Calculated properties

Crystal & Case & Method & Remark & Result \\
\hline
an O vacancy near the interface of SiO2 on the polar faces of GaN & 4.4 Å into the amorphous SiO2 from interface 1, the Ga face, (0001), of GaN against SiO2, at a site bonded to 2 Si & HSE06 & one site in one model; this method missed its lab check & isotropic hyperfine coupling constant A$_{iso}$ of the 29Si nucleus with the most spin density, charge state +1 -1044.8 MHz \\
regular Si-Si bond near the SiO$_2$/strained-Si$_{0.5}$Ge$_{0.5}$(001) interface (lattice-matched in plane to Si) & 1.6 Å into the Si0.5Ge0.5 from interface 1, at a site bonded to 1 Ge + 1 O + 2 Si & HSE06 & one site in one model; this method missed its lab check & isotropic hyperfine coupling constant A$_{iso}$ of the 29Si nucleus with the most spin density, charge state +1 -301.4 MHz \\
oxygen monovacancy in the near-interface region of nitrogen-incorporated SiO$_2$ on the 4H-SiC polar faces & 0.6 Å into the amorphous SiO2 from interface 2, the C face, (000-1), of 4H-SiC against nitrided SiO2, at a site bonded to 1 C + 1 Si & HSE06 & one site in one model; this method missed its lab check & isotropic hyperfine coupling constant A$_{iso}$ of the 29Si nucleus with the most spin density, charge state -1 -990.0 MHz \\
oxygen vacancy near the a-HfO$_2$/a-SiO$_2$ interface & 0.3 Å into the amorphous HfO2 from interface 1, at a site bonded to 1 Hf + 1 Si & HSE06 & one site in one model; this method missed its lab check & isotropic hyperfine coupling constant A$_{iso}$ of the 29Si nucleus with the most spin density, charge state +1 -705.9 MHz \\
Si dangling bond (backed by three Si) near the interface of HfO2/nitrided SiO2 on Si(001) & 1.1 Å into the Si from interface 1, the upper (001) face of Si against SiO2 & HSE06 & one site in one model; this method missed its lab check & isotropic hyperfine coupling constant A$_{iso}$ of the 29Si nucleus with the most spin density, charge state 0 -152.9 MHz \\
interstitial hydrogen near the interface of SiO$_2$ with Si$_{0.75}$Ge$_{0.25}$(001) pseudomorphically strained to Si & 1.0 Å into the Si0.75Ge0.25 from interface 2, bonded to 1 O at charge +1, bonded to 1 Si at charge -1 & HSE06 & one site in one model; this method missed its lab check & isotropic hyperfine coupling constant A$_{iso}$ of the 29Si nucleus with the most spin density, charge state 0 -120.1 MHz \\
threefold-coordinated Si atom with three O neighbors and a dangling bond in the vicinity of the nitrided-SiO$_2$/Si(110) interface & 6.1 Å into the amorphous SiO2 from interface 1 & HSE06 & one site in one model; this method missed its lab check & isotropic hyperfine coupling constant A$_{iso}$ of the 29Si nucleus with the most spin density, charge state 0 -1088.7 MHz \\
V_O with added H near the a-Al$_2$O$_3$/a-SiO$_2$ interface & 0.6 Å into the amorphous Al2O3 from interface 1 & HSE06 & one site in one model; the passivant doesn't stay bonded at the defect; its depth differs with its charge; this method missed its lab check & isotropic hyperfine coupling constant A$_{iso}$ of the 29Si nucleus with the most spin density, charge state +2 -1066.9 MHz \\